Calculated properties

LuAu3 (Pmmn, orthorhombic) was studied in AM05 (remark: doubtful: it includes the strain energy of another functional's geometry), where its energy of formation equals -0.68 eV/atom.

Within r2SCAN, PtNb2Te6 (C2/m) (remark: doubtful: it includes the strain energy of another functional's geometry) is found to have an energy of formation of -0.47 eV/atom.